DFT results

## sodium copper cobalt fluoride NaCu2CoF6 in #1
r2SCAN+U results
enthalpy of formation: -2.07 eV atom⁻¹

## YTi(PO4)2 in #5
r2SCAN+U results
enthalpy of formation: -3.10 eV atom⁻¹

## BaPdIn in C2/m
r²SCAN results
enthalpy of formation: -0.69 eV atom⁻¹

## Sc-Zr compound Sc7Zr in #25
r²SCAN results
enthalpy of formation: 0.00 eV atom⁻¹

## Y3As2Se in P-3m1
r²SCAN results
enthalpy of formation: -1.94 eV atom⁻¹

## Pt-Cu-Zn compound Pt3Cu2Zn in #164
r²SCAN results
enthalpy of formation: -0.33 eV atom⁻¹

## cesium tin tungsten oxide Cs2SnW3O12 in #5
r²SCAN results
enthalpy of formation: -2.32 eV atom⁻¹

## HfTiAs2Te2 in Imm2
r²SCAN results
enthalpy of formation: -0.82 eV atom⁻¹